Simulation summary

HSE06 predicts that V_O + 2 H near the a-ZrO2/a-SiO2 interface (0.3 Å into the a-ZrO2 from interface 1) (remark: one site in one model; this method missed its lab check) has an isotropic hyperfine coupling constant A_iso of the 91Zr nucleus with the most spin density, charge state -1 of -4.8 MHz.

PBEsol on HSE06 geometries gives Ni on Mg's site in MgO in Fm-3m (charge 0, spin 1, about Oh symmetry, nucleus: Ni with 6 O at 2.11 Å, part of the defect and with the most spin) (remark: not checked against measurements) a ⁶¹Ni quadrupole coupling constant of 0.00 MHz.

r2SCAN molecular dynamics predicts that the recoil ejection of Si from the surface of α-cristobalite SiO2(101) with 4.9 single silanols per nm², then modified (OH replaced by Cl: 1.2 per nm²) (individual trajectory of silicon recoiling perpendicularly outward from 2.77 Å below the slab's highest atom, initial kinetic energy 30.48 eV, 4 Si–O bonds to the surface, 0 K, 1.63 nm² cell) has an attractive force drawing Si back to the surface after 3.81 fs of 11.23 eV/Å, an attractive force drawing Si back to the surface after 7.98 fs of 4.10 eV/Å, an attractive force drawing Si back to the surface after 11.64 fs of 6.81 eV/Å, an attractive force drawing Si back to the surface after 16.37 fs of 8.03 eV/Å, an attractive force drawing Si back to the surface after 21.75 fs of 6.75 eV/Å and an attractive force drawing Si back to the surface after 27.96 fs of 6.32 eV/Å.

HSE06 ΔSCF on r2SCAN geometries gives a Zn atom (with a share of the trapped electrons; neighbours O at 1.96, 2.08 and 2.09 Å; nearest metal Zn at 2.39 Å; 1.78 Å from the defect) at an O vacancy holding one H (charge -1; as H on metal; the missing O was bonded to 1 Ga and 3 Zn; nearest metals Zn at 1.7 Å, Ga at 1.7 Å, Zn at 1.8 Å, Zn at 2.1 Å and Zn at 3.7 Å) in a-GaZnO (Ga:Zn = 1:1) (remark: not checked against measurements; a learned potential made the glass; it may ionize in a larger cell; metals trap two of the electrons; without the cell's charged background, about 0.2 eV higher per unit of positive charge) a Zn 2p core-level binding energy shift relative to the Zn average in the defect-free film of -0.81 eV.

harmonic transition-state theory on optB88-vdW//rev-vdW-DF2 gives dissociation of adsorbed HCOOH into adsorbed HCO and OH on Rh(211) with 1.7 ethylcyclopentadienyl (EtCp) per nm² already adsorbed (A = 1.78 nm²) (remark: the same calculation in rev-vdW-DF2 missed its lab check on clean surfaces' barriers) a log10 of the forward rate coefficient in s⁻¹ at 200 °C of 6.4, a log10 of the forward rate coefficient in s⁻¹ at 300 °C of 7.4, a log10 of the forward rate coefficient in s⁻¹ at 400 °C of 8.1 and a log10 of the site-normalized backward rate constant in s⁻¹ at unit coverages, 300 °C of 2.2.

DD-r2SCAN gives an Os-for-Ga substitution in zinc-blende GaAs in F-43m, cubic (total spin moment of 1 μB in the 0 charge state and 2 μB in the -1 charge state) (remark: the spin is unsure) a mass-weighted displacement ΔQ between charge states 0 and -1 of 2.51 amu^½ Å and a largest single-atom relaxation between charge states 0 and -1 of 0.10 Å.

HSE06 gives an Al-for-Si substitution complexed with a F-for-O substitution in hafnon (HfSiO4) (charge +1, spin 1/2, about C1 symmetry, nucleus: O with 1 Si at 1.63 Å and 2 Hf at 2.11 to 2.32 Å, 2.79 Å from the atom with the most spin) a smallest-magnitude principal value of the ¹⁷O hyperfine tensor of 1.19 MHz, a ¹⁷O principal hyperfine coupling constant (middle by magnitude) of 1.33 MHz, a principal component of A(¹⁷O) with the largest absolute value of -17.8 MHz and a core correction A1c to the ¹⁷O Fermi-contact hyperfine coupling of 5.08 MHz.

r²SCAN predicts that an O atom (bonded to 2 In and 2 Zn at 2.00 to 2.16 Å) in amorphous In-Ga-Zn oxide (In:Ga:Zn = 2:1:3) (defect-free, quenched sample 7) (remark: such values missed their lab check; a learned potential made the glass) has a ¹⁷O quadrupole coupling constant (C_Q) of 2.94 MHz and an asymmetry parameter of the nuclear quadrupole interaction of 0.22.

HSE06 on r2SCAN geometries predicts that a Zn atom (bonded to 4 O at 1.89 to 2.35 Å) in amorphous In-Ga-Zn oxide (In:Ga:Zn = 1:1:4) (defect-free, quenched sample 6) (remark: such values missed their lab check; a learned potential made the glass) has a ⁶⁷Zn NQCC (C_Q) of 35.5 MHz.

rev-vdW-DF2 with HSE06 band edges predicts that B in an interstitial position in B1 PbS (μi = μi(pure element) for every species) (remark: a lower state may be missing; not checked against measurements) has an E_form (EF at midgap) of 2.11 eV and a defect charge state q (EF at midgap) of 3 e.

PBEsol on HSE06 geometries predicts that an Al-for-Hf substitution complexed with a W-for-Hf substitution in monoclinic HfO2 in P21/c, monoclinic (charge -1, spin 1, about C1 symmetry, nucleus: W with 7 O at 2.04 to 2.20 Å, part of the defect and with the most spin) (remark: transition-metal guests' couplings missed their lab check; the orbital term is left out, and may be large; the isotropic part lacks core polarization) has an axial part b of the tungsten-183 hyperfine interaction (A∥ = a_iso + 2b) of -9.35 MHz.

RPBE//rev-vdW-DF2 predicts that CH2CH* → C2H2* + H*, Al/Cu-terminated η2-CuAl(001), axes b < c < a (remark: not checked against measurements) has a ΔE_rxn (species adsorbed separately) of 0.18 eV.